When the Cu_Ru + N_i defect complex in Ru (#194) (96-site supercell, pair separation 4.46 Å, 1 common host neighbor, N coordinated by 6 Ru) is calculated with PBEsol on rescaled r2SCAN geometries (remark: not checked against measurements; may not be converged with the k-mesh), the binding energy (positive if they attract) is 0.041 eV.
When Nb/1H-MoSe2 free-standing monolayer with a four-Se vacancy cluster made of two adjacent empty columns (one Nb atom) is calculated with r2SCAN+rVV10 (remark: this method missed its lab check; at its deepest site the atom has taken the place of one Mo, which it pushed off), the binding energy (at its deepest site, against the free atom, positive if bound) is 6.52 eV, the energy relative to bulk Nb (at its deepest site) is 0.24 eV and the energy relative to an adatom on the pristine sheet (at its deepest site) is -4.33 eV.